First-principles data

According to transition-state theory on ωB97M-V//r2SCAN+rVV10, the reaction [C2H3O2]* + Ru(acac)2(CO)2 → [C2H3O2]Ru(acac)2(CO)* + CO (Ru(acac)2(CO)2 = bis(acetylacetonato)dicarbonylruthenium) at a full inhibitor layer of acetic acid (bound by AcOH + OH* → C2H3O2* + H2O; 3.4 per nm²), less one molecule per cell, on a-SiO₂ (4.1 OH/nm²) (1.45 nm² surface unit cell, gas-phase pressure of 10 Pa) (remark: not checked against measurements; an unconfirmed saddle; one patch of a glass that a learned potential made; the slab has a lower form; with estimated vibrations) has a log10[k(250 °C)/s⁻¹] for the adsorbed precursor state reacting of -9.7. According to transition-state theory on rev-vdW-DF2//r2SCAN+rVV10, the reaction Mo(PhEt)2 → Mo(PhEt)* + PhEt* (Mo(PhEt)2 = bis(ethylbenzene)molybdenum) at a full inhibitor layer of butylphosphonic acid (bound by BuPO3H2 → PC4H10O3* + ½ H2; 5.6 per nm²) on bare TiN(100) surface (1.78 nm² surface unit cell, gas-phase pressure of 10 Pa) (remark: not checked against measurements; a surface atom is drawn up, over an unknown barrier; from a constrained structure, not a true saddle; its electronic state is in doubt; the inhibitors move aside, over an unknown barrier; with estimated vibrations) has a log10[k(250 °C)/s⁻¹] for the adsorbed precursor state reacting of -95.4. According to transition-state theory on rev-vdW-DF2//r2SCAN+rVV10, the reaction [C11H19O2]* + HfCl4 → Cl* + [C11H19O2]HfCl3 at a full inhibitor layer of 2,2,6,6-tetramethyl-3,5-heptanedione (enol) (bound by Hthd + NH2* → C11H19O2* + NH3; 1.7 per nm²), less one molecule per cell, on amorphous Si3N4 with 4.3 NH2 and 4.3 NH per nm² (1.16 nm² cell, gas at 10 Pa) (remark: not checked against measurements; its edge-sharing tetrahedra may be unusually reactive; one patch of a glass that a learned potential made; the reference layer relaxed to a lower form; the slab has a lower form; with estimated vibrations) has a log10[k(250 °C)/s⁻¹] for the adsorbed precursor state reacting of -10.4. At the transition-state theory on optB88-vdW//r2SCAN+rVV10 level, the reaction HfCpCl3 → Hf(C5H5)Cl2* + Cl* (HfCpCl3 = trichloro(cyclopentadienyl)hafnium) at a full inhibitor layer of acetic acid (bound by AcOH → C2H3O2* + ½ H2; 7.4 per nm²), less one molecule per cell, on bare W(110) (1.48 nm² cell, gas at 10 Pa) (remark: not checked against measurements; its electronic state is in doubt; the inhibitors move aside, over an unknown barrier; with estimated vibrations) shows a log10[k(250 °C)/s⁻¹] for the adsorbed precursor state reacting of -12.1.